ZrTiSiGe (Pm) by GGA-PBEsol => D(E) averaged from about 0.4 eV below to about 0.4 eV above EF 0.375 states/eV per atom
PdBrCl (R3m), (1,1) superlattice by r²SCAN+rVV10 (remark: doubtful) => D(E) averaged from about 0.4 eV below to about 0.4 eV above EF 1.419 states/eV per atom